DFT results

crystal, space group, case, functional, average volume per atom [Å³ per atom]
tetragonal MgSnP2, #122, -, DFT (LDA), 24.2
monoclinic Cd3Hg3Se2Te2S2, #8, -, DFT-r2SCAN, 29.9
rhombohedral CsK2BiF6, #146, under an applied pressure of 6 GPa, DFT-r2SCAN, 17.8
CaRu2GeP, I4mm, -, DFT-HSE06, 16.8